Simulation summary

compound & symmetry & functional & remark & energy of mixing from Cs2NH5 and K2NH5 in the Cm structure [meV/atom] \\
\hline
CsKNH5 & Cm, #8 & B3PW91 & doubtful: the cell and its end members may not have kept one structure & 7.178 \\